{"compound": "LiCo3Fe3Si2Ge2", "space_group": "R3m", "method": "WC", "magnetic moment [μ_B/atom]": 0.53}